Calculated properties

* Ta2WS6 (Cm), +0.75% biaxial strain in the (001) plane: PBE+D3(BJ) volume 18.4 Å³/atom
* 2H-GaP, under biaxial strain of +1.5% in the (0001) plane, other dimensions fixed: PET-OMat-S (machine-learned potential) energy relative to the unstrained cell 5.738 meV/atom, mean in-plane stress, positive in tension 2.820 GPa